## Ti3ScS6 (space group P-1)
r²SCAN results
elastic tensor component C24: 7.2 GPa
elastic tensor component C25: 2.4 GPa
elastic tensor component C26: -1.3 GPa
elastic tensor component C34: 1.8 GPa
elastic tensor component C35: 0.5 GPa
elastic tensor component C36: -1.6 GPa